attack of water that breaks the Ge–Ge bond of the SiGe cluster model GeH(GeH3)(SiH3)-GeH3 in the aqueous phase, 3 further explicit waters, in pure water, direct path with no adduct | ωB97M-V/SMD//B3LYP-D4 (remark: this method missed its lab check; a lower path may exist; ωB97M-V's barriers for Ge and SiGe are far above those from measured etch rates) | gas-phase electronic part of the Gibbs energy barrier at 25 °C 270.5 kJ/mol | continuum solvation part of the Gibbs energy barrier at 25 °C -128.3 kJ/mol | zero-point part of the Gibbs energy barrier at 25 °C -5.0 kJ/mol | thermal enthalpy part of the Gibbs energy barrier at 25 °C 5.0 kJ/mol | entropic (-TΔS) part of the Gibbs energy barrier at 25 °C 32.5 kJ/mol
InGaZnO4 in P2/m, N on O's site next to a vacancy of O, Ga and Zn ordered in rows, charge 0, spin 1/2, on the O site with 2 Ga and 2 Zn at a mean 1.99 Å and the O site with 2 Ga and 2 Zn at a mean 2.03 Å, about C1 symmetry, nucleus: Ga with 4 O at 1.90 to 2.07 Å, with the most spin | r²SCAN on HSE06 geometries (remark: this charge is never the stable one; the isotropic part lacks core polarization; in a test radical the isotropic part was over 25% off the all-electron value) | isotropic ⁶⁹Ga hyperfine coupling a 1511 MHz | axial ⁶⁹Ga hyperfine coupling b (A∥ = a + 2b) 46.8 MHz
a-In-Zn-O (cation ratio In:Zn = 1:3), In atom (bonded to 5 O at 2.12 to 2.29 Å), defect-free, quenched sample 2 | r2SCAN (remark: such values missed their lab check, which had only other elements; a learned potential made the glass) | quadrupole coupling C_Q of ¹¹⁵In 271 MHz | field-gradient asymmetry η 0.53
[WF6(OH)]⁻(aq), capped octahedral, singlet | B3LYP-D4/C-PCM with no outer waters | shortest bond length from W to F 1.914 Å | longest bond length from W to F 1.943 Å | bond length from W to hydroxide 1.885 Å
Si(100) (2×1) reconstructed surface with every dimer atom capped by one H, SiH3(NSi2H6) adsorbed, 1.18 nm² cell | optB88-vdW//r²SCAN+rVV10 (remark: not checked against measurements) | molecular adsorption energy (negative if bound) -0.58 eV
tetramethylethylenediamine adsorbed on hydroxylated α-Al2O3(0001), with 15.3 bridging OH per nm², coverage 0.73 per nm², intact | RPBE-D3//r²SCAN+rVV10 (remark: not checked against measurements) | adsorption energy (negative if bound) -1.15 eV
polar orthorhombic (Pca21) HfO2 with Tb on 12.5% of the cation sites and compensating vacancies on 3.12% of the O sites, stress-free, one quasi-random Hf28Tb4O62 cell | r²SCAN+rVV10 | volume per cation site 33.99 Å³ | mean polar displacement of the anions from their fluorite sites 0.244 Å
amorphous multicomponent oxide with In, Ga and Zn cations in a mole ratio of 2:1:1, In atom (bonded to 5 O at 2.08 to 2.18 Å), defect-free, quenched sample 5 | r²SCAN with semicore states (remark: such values missed their lab check, which had only other elements; a learned potential made the glass) | quadrupole coupling C_Q of ¹¹⁵In 201 MHz
extra Cu atom in organosilicate glass (SiCOH) with one methyl group to each Si, charge 0, mean over cells' lowest sites | r²SCAN+rVV10 on r²SCAN geometries (remark: not checked against measurements; the glass is a bond-switching model) | solution energy (against bulk Cu) 3.34 eV | solution energy (against a free Cu atom) -0.79 eV
the gas-phase dissociation [GaF3]2 → GaF3 + GaF3 | B2GP-PLYP-D3(BJ)//ωB97X-D3(BJ) (remark: not checked against measurements) | bond dissociation energy at 0 K 1.81 eV
hydroxylated α-cristobalite SiO2(101) with 4.9 single silanols per nm², reaction O-GaMe2* + H2O → O-GaMe(OH)* + CH4 (co-reactant's ligand exchange; following O-H* + GaMe3 → O-GaMe2* + CH4; the grafted Ga is bonded to one O and one OH of the surface), 1.63 nm² cell | RPBE//r²SCAN+rVV10 (remark: not checked against measurements) | adsorption energy before reaction (negative if bound) -0.63 eV | reaction energy (from the separated reactants to the separated products) -0.65 eV | reaction energy (from the separated reactants to the separated products, at the best site found) -1.12 eV | reaction energy (from the separated reactants to the adsorbed products, before desorption) -0.62 eV | desorption energy of the gaseous product -0.03 eV
gas-phase reaction Ru(PhEt)(cod) → Ru(cod) + PhEt, PhEt: ethylbenzene, cod: 1,5-cyclooctadiene | PBE0-D3(BJ) (remark: not checked against measurements) | bond dissociation enthalpy at 298 K 244.9 kJ/mol | reaction entropy at 298 K and 1 bar 204 J/(mol K)
interstitial O at the asymmetric 48.9° grain boundary (1 -4 0)/(-10 -2 7) (Σ51) in bcc Mo, site ranked 2 of 121 from the most stable by a learned potential, 0.81 solute atoms per nm² | LAK + Landauer transport (remark: the same calculation in r2SCAN missed its lab check on pure metals' clean boundaries) | specific resistance added to the clean boundary's 0.041 fΩ m² | specific resistance 1.11 fΩ m² | mean electron reflection probability (incident from the (1 -4 0) grain) 57.4 % | mean electron reflection probability (incident from the (-10 -2 7) grain) 55.4 % | Landauer conductance per area 0.5094 ×10¹⁵ S/m²
an adlayer of CN on Si-terminated CoSi2(111), 1.12 nm² cell | optB88-vdW//rev-vdW-DF2 (remark: not checked against measurements) | mean formation energy per adsorbate (0.9 per nm², against CH4(g), NH3(g) and H2(g)) 2.44 eV | mean formation energy per adsorbate (3.6 per nm², against CH4(g), NH3(g) and H2(g)) 2.46 eV | mean formation energy per adsorbate (5.4 per nm², against CH4(g), NH3(g) and H2(g)) 2.46 eV | mean formation energy per adsorbate (8.1 per nm², against CH4(g), NH3(g) and H2(g)) 2.51 eV | mean formation energy per adsorbate (9.0 per nm², against CH4(g), NH3(g) and H2(g)) 2.61 eV
gas-phase reaction e + MoOF2 → MoOF + F⁺ + 2e | CCSD(T)//ωB97X-D3(BJ) (remark: not checked against measurements; some of this molecule's thresholds have a large triples correction) | thermochemical threshold energy at 0 K 22.83 eV
(011) twin boundary in MnP-type NiSi with interstitial carbon, 1.51 solute atoms per nm² | r2SCAN | shortest C-Si distance 1.83 Å | shortest C-Ni distance 1.93 Å | Bader charge of the C solute -2.14 e | expansion normal to the boundary, relative to the clean one 0.16 Å